formula, symmetry, system, functional, largest shift of a host atom [Å]
C3GeSi8, "Pmm2, no. 25", "neutral Ge-on-C antisite defect (next to 1 C), 24-atom host supercell", r2SCAN meta-GGA, 0.423
Ga3PSb2, "R3, no. 146", "neutral O in an interstitial position, 24-atom host supercell", r2SCAN meta-GGA, 0.425
Fe6InN2Zn, "Fm-3m, no. 225", "neutral C in an interstitial position, 40-atom host supercell", DFT (PBEsol), 0.308
Br2HLa, "P63/mmc, no. 194", "neutral O in an interstitial position, 32-atom host supercell", r2SCAN+D3(BJ), 1.220